{"compound": "Mo3ReS8", "space_group": "Pm", "method": "LDA+SOC", "density of states N(E) averaged over approximately EF ± 0.4 eV [states/eV per atom]": 0.241}
{"compound": "Nb2Ti6Si7Ge", "space_group": "Pmmm", "system": "at 6 GPa", "method": "optB88-vdW", "density of states N(E) averaged over approximately EF ± 0.4 eV [states/eV per atom]": 0.592}
{"compound": "CsN6W2", "space_group": "Fd-3m", "method": "optB88-vdW", "density of states N(E) averaged over approximately EF ± 0.4 eV [states/eV per atom]": 1.020}
{"compound": "AgIr8La3", "space_group": "R3m", "system": "+0.75% isotropic strain within the (0001) plane", "method": "DFT (PBE)", "density of states N(E) averaged over approximately EF ± 0.4 eV [states/eV per atom]": 0.765}
{"compound": "Al5Ir", "space_group": "R-3c", "system": "+1.6% isotropic strain within the (0001) plane", "method": "RPBE", "density of states N(E) averaged over approximately EF ± 0.4 eV [states/eV per atom]": 0.457, "E_strain [meV per atom]": 5.322, "half-trace of the in-plane stress tensor (compression negative) [GPa]": 3.324}
{"compound": "CoNiRu2Si8", "space_group": "R3m", "method": "vdW-DF-C09", "density of states N(E) averaged over approximately EF ± 0.4 eV [states/eV per atom]": 0.358}
{"compound": "Fe2NO5", "space_group": "I4_1/amd", "method": "DFT (PBEsol)", "density of states N(E) averaged over approximately EF ± 0.4 eV [states/eV per atom]": 0.221, "maximum spin magnetic moment on a single atom [Bohr magnetons]": 3.561}
{"compound": "Ga3NAsSb", "space_group": "P3m1", "method": "r2SCAN meta-GGA", "density of states N(E) averaged over approximately EF ± 0.4 eV [states/eV per atom]": 0.109}